Ca7Ge3N2(210) surface [I4/mmm, tetragonal] by r2SCAN meta-GGA => surface energy 0.61 J/m²
Pt4Cu3CaO12(100) surface [Im-3, cubic] by r2SCAN meta-GGA (remark: may be polar) => surface energy 1.43 J/m²
ordered Ge0.125Si0.875(211) surface [P-43m, cubic] by r2SCAN meta-GGA => surface energy 1.53 J/m²
Ag3CsSe2(20-1) surface [C2/m, monoclinic] by r2SCAN meta-GGA => surface energy 0.31 J/m²